First-principles data

Within r²SCAN, the (10-10) surface of FeCo4Pt (space group P6/mmm) (10.4 Å film) is found to have a surface energy of 2.31 J/m2. The (110) surface of ScAuAg (space group P4/mmm) (9.9 Å film) was studied in HSE (remark: doubtful: it includes the strain energy of another functional's geometry), where its surface energy equals 1.20 J/m2. Within HISS, a (001) slab of Pt5Ni4 (space group C2/m) (7.6 Å film) (remark: doubtful: it includes the strain energy of another functional's geometry) is found to have a surface energy of 1.91 J/m2. A (11-20) slab of ordered In0.75Al0.25Sb (space group P3m1) (9.1 Å film) was studied in PET-OMAD-S (machine-learned potential), where its surface energy equals 0.40 J/m2. Within HSE, a (110) slab of MgScHfFe (space group P4mm) (6.5 Å film) (remark: doubtful: it includes the strain energy of another functional's geometry) is found to have a surface energy of 1.53 J/m2. A (010) slab of PbTiO3 (lead titanium oxide) (space group C2/m) (7.6 Å film) was studied in DFT-LDA (remark: doubtful: it includes the strain energy of another functional's geometry), where its surface energy equals 0.71 J/m2. Within vdW-DF3-opt1, a (100) slab of HfZr2N (space group Cmc2_1) (8.0 Å film) (remark: doubtful: it includes the strain energy of another functional's geometry) is found to have a surface energy of 2.28 J/m2. Within GGA-PBEsol, a (001) slab of BiGaSe3 (space group P2_1/m) (20.0 Å film) is found to have a surface energy of 0.38 J/m2. A (010) slab of CuCd2InSe4 (space group Cm) (8.4 Å film) was studied in GGA-PBEsol, where its surface energy equals 0.32 J/m2. A (110) slab of CaAuAgIn (space group F-43m) (7.3 Å film) was studied in SG4, where its surface energy equals 0.77 J/m2. Within HSE, a (11-20) slab of PtAg2Cu3 (space group R3m) (8.1 Å film) (remark: doubtful: it includes the strain energy of another functional's geometry) is found to have a surface energy of 1.30 J/m2. Within r²SCAN, a (11-20) slab of InGa4As3Sb2 (space group R3m) (4.2 Å film) is found to have a surface energy of 0.46 J/m2. A (11-20) slab of ordered Ba0.5Sr0.5O (space group P-6m2) (3.6 Å film) was studied in MACE-MPA-0 (machine-learned potential), where its surface energy equals 0.38 J/m2. Within GGA-PBEsol, a (110) slab of Ti2TaSn (space group P4/mmm) (4.8 Å film) is found to have a surface energy of 1.80 J/m2. Within HSE12s, the (010) surface of Hg3Zn2Te5 (space group Imm2) (11.2 Å film) (remark: doubtful: it includes the strain energy of another functional's geometry) is found to have a surface energy of 0.16 J/m2. A (100) slab of V4WRu (space group Cmmm) (4.2 Å film) was studied in r²SCAN, where its surface energy equals 3.06 J/m2. A (100) slab of Mg3IrCu (space group Cmcm) (4.4 Å film) was studied in GGA-PBEsol, where its surface energy equals 1.07 J/m2. Within GGA-PBEsol, a (110) slab of CaSc4Zn5 (space group P4/mmm) (7.1 Å film) is found to have a surface energy of 1.27 J/m2. A (100) slab of Sr2Sb (space group I4/mmm) (7.4 Å film) was studied in GGA-PBEsol, where its surface energy equals 0.56 J/m2. A (10-11) slab of Rh2Ni3 (space group R-3m) (8.9 Å film) was studied in GGA-PBEsol, where its surface energy equals 2.55 J/m2. A (100) slab of double perovskite Cs2AgAuCl6 (space group I4/mmm) (3.6 Å film) was studied in MACE-MPA-0 (machine-learned potential), where its surface energy equals 0.13 J/m2. Within r2SCAN+rVV10, a (100) slab of Zr3Fe (space group Cmcm) (4.9 Å film) (remark: doubtful: it includes the strain energy of another functional's geometry) is found to have a surface energy of 1.87 J/m2. Within r2SCAN+D3(BJ), the (110) surface of stishovite (SiO2) (space group P42/mnm) (8.9 Å film) is found to have a surface energy of 1.81 J/m2. Experiment gives SiO2 (amorphous) a mean surface energy of 0.259 J/m² (296 K, surface enthalpy, dried precipitated silica gel, heat of solution calorimetry). A (010) slab of anticotunnite dimagnesium silicide (4.2 Å film) was studied in vdW-DF2 (remark: doubtful: it includes the strain energy of another functional's geometry), where its surface energy equals 0.58 J/m2.